DFT results

The etch step *Sr + *OH + HF(g) + HF(g) → *Sr-F + HF(g) + H2O(g) (HF turning OH into H2O, with a second HF as the proton's relay, with its F going to Sr) on hydroxylated SrO-terminated (001) surface of tetragonal SrTiO3 with 3.3 Sr–Sr bridging OH/nm² and 3.3 lattice OH/nm² (1.21 nm^2 surface supercell) was studied in r²SCAN+rVV10 (remark: not checked against measurements; a better way to the gas may need less; other bonds change too; the surface is metastable, as it has a lower form), where its ΔE_des for both gaseous products equals 2.97 eV. The etch step *Ga + *OH + HF(g) + NH3(g) → *Ga-F + H2O(g) + NH3(g) (HF turning OH into H2O, with NH3 as the proton's relay) on hydroxylated β-Ga2O3(010), with 5.8 terminal OH and 5.8 bridging OH per nm² (1.37 nm² cell) was studied in RPBE//r²SCAN+rVV10 (remark: not checked against measurements; a better way to the gas may need less), where its product desorption energy (total for both gas molecules) equals 1.03 eV. Within rev-vdW-DF2//r²SCAN+rVV10, the etch step (*N)SiF3 + HF(g) + HF(g) → *NH + HF(g) + SiF4(g) (HF breaking the last Si-N back bond, with a second HF as the proton's relay; once the site has reacted with 2 HF) on a-Si3N4 surface model with 4.3 NH2 sites and 4.3 NH sites per nm² (scission of the 1.68 Å bond at the Si with starting bonds Si-F 1.57, 1.58, 1.59 Å and Si-N 1.68 Å, in-plane cell area 1.16 nm²) (remark: not checked against measurements; a better way to the gas may need less; its edge-sharing tetrahedra may be unusually reactive; one patch of a glass that a learned potential made; one site of one small amorphous model; the by-product is still bonded; the reference surface relaxed to a lower form; the surface is metastable, as it has a lower form) is found to have a product desorption energy (total for both gas molecules) of 0.68 eV.